Compound; Space group; Case; Theory; Remark; Result
Ni(CH3N(CH3)CH2C(CH3)O)(dmap) adsorbed on Si-terminated NiSi2(111); -; dmap: 1-dimethylamino-2-propoxide; RPBE//rev-vdW-DF2; the same calculation in rev-vdW-DF2 missed its lab check; E_f [Ni(s)/CH4(g)/H2O(g)/NH3(g)/H2(g) references] 11.86 eV
reaction Ru(acac)2(CO)2* → Ru(acac)(CO)2* + acac* on Ru/Si-terminated CsCl-type RuSi(110); -; acac: acetylacetonate; harmonic transition-state theory on RPBE//rev-vdW-DF2; DFT didn't follow the whole path; "300 °C reverse rate constant per site at unit coverages, log10(k/s⁻¹) -6.2; log10 γ at 300 °C, γ = reaction probability per gas-surface collision -31.7"
Si(OH)2F–OSi(OH)3 + H2O (aqueous Si–O cleavage assisted by H3PO4, SiO2 cluster model); -; associative attack at 1 molar etchant, with 3 more water molecules included explicitly; LC-ωPBE-D3(BJ)/SMD//B3LYP-D4; this method missed its lab check; "effective activation Gibbs energy at 25 °C (maximum rise above the lowest preceding minimum, reactants included) 50.9 kJ/mol; lg(k/s⁻¹) per bond from Eyring theory at 25 °C and c(etchant) = 1 mol/L 3.9"
Ru; P63/mmc; free-standing 1.17 nm thick (10-10) film, 10 atomic layers, both faces Ru-terminated and cut 0.78 Å above the next layer, with 8.7 O atoms/nm² adsorbed in an ordered layer on the top face, 300 K, current along [1-210]; PBEsol on rescaled r2SCAN geometries; "not checked against measurements; functionals differ widely on its moments"; "ballistic conductance per unit width at E − E_F = -0.2 eV 18.1 G₀/nm; ballistic conductance per unit width at E − E_F = -0.1 eV 18.3 G₀/nm; ballistic conductance per unit width at E − E_F = +0.1 eV 19.0 G₀/nm; ballistic conductance per unit width at E − E_F = +0.2 eV 20.3 G₀/nm"
amorphous HfO2/amorphous SiO2 stack sandwiched between TiN(001) electrodes with 1.7 additional oxygen atoms/nm²; -; "O atom (bonded to 4 Hf at 2.08 to 2.49 Å; 3.6 Å from the defect's centre; 4.1 Å into the amorphous HfO2 from the electrode's outer plane) at interstitial N (2.1 Å into the amorphous HfO2 from the electrode's outer plane) in a stack"; r2SCAN ΔSCF; "atoms' shifts narrowly missed their lab check; one small model of the interface; includes a wider rearrangement of the stack"; E_B(O 1s, with defect) − E_B(O 1s, same atom without defect) -0.48 eV
[GaCl6]³⁻ dissolved in water; -; six-coordinate octahedral, total spin 0; B3LYP-D4/C-PCM with no outer waters; -; largest harmonic wavenumber 247 cm^-1
gas-phase dissociative ionization e⁻ + AlH3(OMe2) → AlH2(OMe2) + H⁺ + 2 e⁻; -; -; ωB97M-V//ωB97X-D3(BJ); not checked against measurements; thermodynamic threshold energy at 0 K 17.28 eV
loss of CO from Fe(C2H4)(CO)3 to give Fe(C2H4)(CO)2 in the gas phase; -; -; B2GP-PLYP-D3(BJ)//ωB97X-D3(BJ); "not checked against measurements; a ground state's spin is unsure; spin-contaminated"; bond cleavage energy at 0 K 1.53 eV
Si4O5N2 (amorphous); -; one Xe atom, at the bottleneck of one simulation cell, within a ring of 6 Si, 1 N and 5 O, centered 1.95 Å from the nearest atom of the unperturbed glass, shortest contact Xe···O 2.69 Å; PBE0-D3(BJ) on r2SCAN+rVV10 geometries; "not checked against measurements; a learned potential made the glass"; "permeation barrier (highest point on the lowest-barrier path through the glass, relative to the free gas) 4.44 eV; E_a for diffusion (highest transition state on the easiest route through the glass vs. the most stable site) 4.69 eV"
tetragonal Sc3Rh5B2; P4/mbm, no. 127; relaxed using the r2SCAN functional; HSE06 + Boltzmann transport with a constant mean free path; "the same calculation in r2SCAN missed its lab check; so anisotropic that a polycrystal's value can lie far from the mean"; "apparent carrier conc. n_Hall at 295 K (from magnitude of avg. R_H) 0.567 ×10²² cm⁻³; Hall mobility per nm of mean free path at 295 K 5.43 cm² V⁻¹ s⁻¹"
single Cr atom on suspended single-layer 1T-ZrS2 with one V_S in the top face; -; -; RPBE on r2SCAN+rVV10 geometries; not checked against measurements; "crossing barrier from the upper face to the lower face, with the landed adatom as initial state 2.52 eV; through-layer migration barrier for an atom landing on the lower face, relative to its landing site 2.37 eV"
a single F adatom on Ti(0001); -; -; RPBE; the same calculation in r2SCAN+rVV10 missed its lab check on barriers; hopping barrier along the easiest diffusion direction 0.339 eV
a regular Si atom (as a self-trapping site) near the interface of monoclinic HfO2(001) on amorphous SiO2; -; 0.6 Å into the amorphous SiO2 from interface 1, at a site bonded to 4 O; HISS; "one site in one model; shallow levels aren't counted; includes a wider rearrangement of the stack; the carrier is trapped on other atoms nearby"; "thermodynamically stable charge state at E_F = E_VBM of monoclinic HfO2 2 e; stable charge state at E_F = E_CBM of monoclinic HfO2 -2 e"
CH2CH* dissociation to CH2C* + H* at the (111) surface of platinum; -; -; RPBE//rev-vdW-DF2; -; reaction barrier measured from the adsorbed reactant 0.59 eV
gas-phase dissociation GaMe2(NMe2)⁻ → GaMe(NMe2)⁻ + CH3; -; -; ωB97M-V//ωB97X-D3(BJ); "not checked against measurements; the ion is at best metastable"; ΔE_diss(0 K) 1.78 eV
intermediate in the aqueous cleavage of the Ge-Ge bond of Ge(GeH3)(OH)2-GeH3 (a cluster model of germanium) by F⁻; -; "3 further explicit waters, etchant at 1 mol/L, direct path with no adduct; at this point: with the bond broken and a new group on the center"; ωB97M-V/SMD//B3LYP-D4; -; "central Ge atomic charge (IAO) 1.39 e; partial charge on the leaving germanium from intrinsic atomic orbital analysis -0.39 e; Ge-F Wiberg bond order (new bond) 0.60"
amorphous In-Ga oxide (In:Ga = 1:1); -; "O atom (bonded to 1 In and 2 Ga; 2.69 Å from the defect) at an O vacancy holding one H (charge -1; as H on metal; the missing O was bonded to 3 In and 1 Ga; nearest metals Ga at 1.7 Å, In at 1.8 Å, In at 2.5 Å, Ga at 3.6 Å and Ga at 3.7 Å)"; LAK on r2SCAN geometries; "such values missed their lab check; a learned potential made the glass; metals trap two of the electrons, and in HSE06 such forms are almost never as stable as charge +1"; C_Q(¹⁷O) 3.85 MHz
a-InGaZnO4; -; "O atom (bonded to 1 In, 1 Ga and 1 Zn; 3.27 Å from the defect) at interstitial H (charge +1; as a hydroxyl; nearest metals In at 2.4 Å, In at 2.7 Å, Zn at 2.8 Å, Ga at 2.8 Å and In at 2.9 Å)"; DFT (r2SCAN); "such values missed their lab check; a learned potential made the glass; the sign means little, as η is near 1"; "C_Q(¹⁷O) -3.49 MHz; quadrupolar asymmetry parameter η_Q 0.94"
pair of neutral Fe and Ag atoms in vacuum; -; state: lowest found, energy reference: free atoms; scalar-relativistic PBE0; not checked against measurements; "interatomic potential at 0.3 Å 7845.0 eV; interatomic potential at 0.35 Å 5272.7 eV; interatomic potential at 0.4 Å 3666.4 eV; interatomic potential at 0.45 Å 2632.3 eV; interatomic potential at 0.5 Å 1939.5 eV; interatomic potential at 0.6 Å 1032.4 eV"
tricarbonyl(1,3-cyclohexadiene)ruthenium adsorbed on bare W(110); -; coverage 0.88 per nm², reacted: split into RuC8H8O2 (on W) and CO (on W), 1 Ru-C bond opened; vdW-DF2; "the same calculation in r2SCAN+rVV10 missed its lab check; other products may be lower"; reactive adsorption energy relative to the gas-phase molecule (negative = exothermic) -3.00 eV
gaseous FeOBr2⁺; -; sextet, rearranged, cation of: dibromooxoiron; ωB97X-D3(BJ); -; zero-point energy correction 0.122 eV
Al(CH3)I2/Al3Ti(110) (Al-terminated); -; -; optB88-vdW//rev-vdW-DF2; "the same calculation in rev-vdW-DF2 missed its lab check on binding energies; some starts fell apart, so it may be short-lived"; "harmonic free energy of adsorption at 10 Pa and 200 °C -0.63 eV; harmonic free energy of adsorption at 10 Pa and 300 °C -0.36 eV; harmonic free energy of adsorption at 10 Pa and 400 °C -0.09 eV"
zinc-blende SiGe; F-43m, no. 216; Pd incorporated on the Si sublattice, chemically ordered alloy, total spin moment of 1 μ_B in the -1 charge state and 0 μ_B in the -2 charge state; hybrid DFT (HSE06); "the spin is unsure; such values missed their lab check"; "lattice relaxation energy in charge state -1, starting from the relaxed structure of charge state -2 0.17 eV; Huang-Rhys parameter for charge state -1, from the relaxed geometry of charge state -2 16; 1D effective phonon energy ħΩ, charge -1, -1/-2 CCD 11 meV; lattice relaxation energy in charge state -2, starting from the relaxed structure of charge state -1 0.11 eV; Huang-Rhys parameter for charge state -2, from the relaxed geometry of charge state -1 13; 1D effective phonon energy ħΩ, charge -2, -1/-2 CCD 8 meV"
single Ti atom adsorbed on a free-standing 2H-MoS2 monolayer at +4% biaxial strain; -; -; r2SCAN+rVV10; such values missed their lab check; "(+/2+) CTL above the VBM -0.29 eV; (+/2+) CTL below the CBM 1.17 eV; ε(+2/+1) vs. vacuum -6.19 eV; (0/+) CTL above the VBM 0.19 eV; (0/+) CTL below the CBM 0.69 eV; ε(+1/0) vs. vacuum -5.71 eV"
amorphous hydrogenated silicon-rich nitride (SiN:H) with 13 atomic percent hydrogen (simulation cell Si52N56H16); -; reaction Si-N + H2 → Si-H + H-N of one molecule with one Si-N bond, at one 1.79 Å bond picked as typical, with the attacked Si bonded to 1 H, 2 N and 1 Si, and the leaving N to 3 Si at angles of 108° and 115° to the bond; r2SCAN on r2SCAN+rVV10 geometries; "barely checked against measurements; the glass is a bond-switching model; other bonds change too; probably about 0.2 eV too low, to judge by coupled cluster on molecules"; "barrier height ΔE‡ relative to the infinitely separated molecule and glass 2.62 eV; E_act with respect to the molecule's most favorable state next to the bond 1.92 eV"
gas-phase reaction MoCl5(NMe2) → MoCl5 + NMe2; -; -; ωB97M-V//PBE0-D3(BJ); "not checked against measurements; unsure, as CCSD(T) disagrees; spin-contaminated"; "bond dissociation enthalpy, ΔH_298 110.4 kJ/mol; Δ_rG (298 K, 1 bar) 55 kJ/mol; Δ_rG (500 K, 1 bar) 16 kJ/mol; Δ_rG (700 K, 1 bar) -22 kJ/mol"
interstitial H in amorphous In-Ga oxide (In:Ga = 2:1); -; mean over sites; DFT (r2SCAN); "a learned potential made the glass; not checked against measurements; the RPA puts such levels lower in energy"; depth of the (+1/-1) level below the conduction band edge with only the hydride included in charge state -1 -1.29 eV
bare (111) face of copper; -; "reaction Ru(EtCp)2 → Ru(EtCp)* + EtCp* (Ru(EtCp)2 = bis(ethylcyclopentadienyl)ruthenium) at a full inhibitor layer of butylphosphonic acid (bound by BuPO3H2 → PC4H10O3* + ½ H2; 5.4 per nm²), 1.48 nm² surface unit cell"; optB88-vdW//r2SCAN+rVV10; "not checked against measurements; a surface atom is drawn up, over an unknown barrier; from a constrained structure, not a true saddle"; "E_TS − E(separated reactants) 3.62 eV; surface reaction barrier starting from the adsorbed state 4.43 eV; ΔE_TS = E_TS(with inhibitor) − E_TS(without inhibitor), best site on each surface 3.84 eV"
Mn substituting for Ni at the (011) twin boundary in MnP-type NiSi; -; one solute atom per 0.66 nm²; DFT (r2SCAN); not checked against measurements; "free-surface minus interface segregation energy per solute atom (Rice-Wang, negative = embrittling), with the most stable site on either fracture surface 0.11 eV; ΔW_sep per unit area with the solute on its preferred fracture surface, at the most stable site 0.03 J/m2; surface segregation energy from a substitutional site in bulk NiSi, solute at its most stable site on either fracture surface (negative if bound) 0.03 eV"
4H-SiC; P63mc, no. 186; Fe incorporated on the Si sublattice, lowest-energy configuration for each charge state; DD-r2SCAN; "the spin is unsure; not checked against measurements"; "ΔV_rel (q = +1, E_F = E_V) 2.2 Å3; relaxation volume in charge state +1 with the Fermi level at the conduction band minimum 2.7 Å3; slope of defect formation energy vs. (001) biaxial tensile strain, charge state +1, Fermi level at VBM -25 meV/%; formation energy change per unit tensile strain under [100] uniaxial stress, q = +1, E_F at the valence band maximum -10 meV/%"
Cu2O(100) with 5.6 bridging OH per nm² (a model of copper's native oxide); -; "reaction Ru(EtCp)(NC4H4) → C11H12NRu* + H* (by C-H scission; Ru(EtCp)(NC4H4) = (ethylcyclopentadienyl)(pyrrolyl)ruthenium), 1.43 nm² cell, gas at 10 Pa"; transition-state theory on r2SCAN+rVV10; "this method missed its lab check on sticking probabilities; with estimated vibrations"; "log₁₀ of the Arrhenius prefactor for the surface reaction starting from the adsorbed state, in s⁻¹, at 250 °C 12.7; log10 of the surface reaction rate constant relative to the adsorbed state, k in s⁻¹, T = 250 °C -1.4"
shorted MFM capacitor with a Pca21 ZrO2(001) ferroelectric layer and LaNiO3(001) electrodes (NiO2 termination); -; 8 cation planes thick, cubic perovskite LaNiO3 strained to fit the film, abrupt single-domain model, polarization counted from cubic fluorite, at the interface that the polarization points away from; r2SCAN+rVV10; "not checked against measurements; the electrode is strained by up to 5.7%; an electrode reconstructed"; "interlayer spacing between the last cation layer of the film and the first electrode layer 2.57 Å; electrode rumpling (first atomic layer) 0.99 Å; net Bader charge on the half of the electrode adjacent to the interface -1.16 e/nm²; ⟨q_Bader⟩ of the film's outermost O atoms -1.05 e; maximum height of the film's O atoms above its outermost cation plane 0.91 Å"